Simulation summary

## ZnPb4SeTe4 (space group Imm2)
PET-OMat-S (machine-learned potential) results
formation energy: -0.29 eV per atom

## BeCN2 (space group I-42d), biaxially strained by +1.5% in the (001) plane, cell otherwise fixed
WC results
calculated band gap: 4.50 eV

## Zr3TeSeS4, freestanding sheet
DFT (PBEsol) results
electron affinity: 5.22 eV

## ordered Ga0.25Al0.75As0.5P0.5 (space group Pm), -4.5% axial strain in the [010] direction
DFT (r2SCAN) results
calculated smallest direct gap: 1.399 eV